amorphous Si2N2O with 1.7 NH2, 3.4 OH and 3.4 NH per nm², etch step (*NH)2(*O)SiF + HF(g) + H2O(g) → (*NH)(*O)SiF2 + *NH2 + H2O(g) (HF breaking the Si-N back bond, with H2O as the proton's relay), at the Si that starts bonded to F at 1.59, O at 1.64, N at 1.69 and N at 1.71 Å, whose 1.71 Å bond breaks, 1.18 nm² cell by transition-state theory on HSE06-D3(BJ)//r2SCAN+rVV10 (remark: r2SCAN+rVV10 missed its lab check on barriers; its edge-sharing tetrahedra may be unusually reactive; one patch of a glass that a learned potential made; one site of one small amorphous model; the surface is metastable, as it has a lower form) → log10 of the forward rate constant (s⁻¹) at 25 °C, starting from the adsorbed reactant -3.4, log10 of the forward rate constant (s⁻¹) at 250 °C, starting from the adsorbed reactant 2.9, log10 of the forward rate constant (s⁻¹) at 600 °C, starting from the adsorbed reactant 6.1
low quartz (SiO2), oxygen self-interstitial (O_{i}), charge +1, spin 1/2, about C1 symmetry, nucleus: Si with 4 O at 1.58 to 1.77 Å, 2.65 Å from the atom with the most spin by HSE06 (remark: the isotropic part lacks core polarization) → eigenvalue of A(²⁹Si) closest to zero 11.2 MHz, ²⁹Si A-tensor principal component of second-largest magnitude 12.9 MHz, largest-magnitude principal value of the ²⁹Si hyperfine tensor 13.6 MHz
hydroxylated α-Al2O3(0001) (15.3 bridging OH/nm²), surface O atom (bonded to H and Al, and to Al of the adsorbate; donating 2 H bonds to O; 0.3 Å above the adsorbate-free surface's top heavy atom) beside intact adsorbed AlCl3, adsorbed at a surface density of 0.73 × 10¹⁴ per cm² by r2SCAN on r2SCAN+rVV10 geometries → ground-state partial charge on O from Bader analysis -1.56 e, Bader atomic charge q(O) in the core-hole final state, hole charge counted -0.95 e
hydroxylated monoclinic ZrO2 (-111) surface with a bridging OH density of 4.5 nm⁻², reaction [C4H8O]H* + MoO2Cl2 → [C4H8O]MoO2Cl* + HCl at a full inhibitor layer of butanal (bound by butanal + H* → C4H9O*; 3.0 per nm²), 1.33 nm² surface unit cell, gas-phase pressure of 10 Pa by transition-state theory on r2SCAN+rVV10 (remark: not checked against measurements; with estimated vibrations) → log10(net TOF / s⁻¹) at 250 °C, without competing reactions 4.2, log10(net TOF / s⁻¹) at 400 °C, without competing reactions 4.2, log10(net TOF / s⁻¹) at 550 °C, without competing reactions 4.1